Simulation summary

[DFT (LDA)] Fe₂CoNi [P4/mmm], -2.25% biaxial strain in the (001) plane: magnetic moment per atom = 1.97 μ_B/atom
[MS2] P, sheet: ionisation energy = 5.24 eV